With EV93, we obtain for the Ti3IrO(110) surface in Cmcm (11.4 Å slab) an electronic DOS in a window of about ±0.4 eV centered on the Fermi energy of 0.849 states/eV per atom.

With HSE06, we obtain for the TaNi3(0001) surface in R-3m (12.8 Å slab) a work function of 5.02 eV.